When P21/c HfO2 co-doped with 6.25% Y and 6.25% Sc on the cation sublattice, charge-compensated by vacancies on 3.12% of O sites (unstressed, disorder represented by a single Hf28Y2Sc2O62 quasirandom cell) is calculated with LDA (remark: not checked against measurements), the total energy difference with respect to the polar Pca2_1 polymorph is -37.5 meV per formula unit.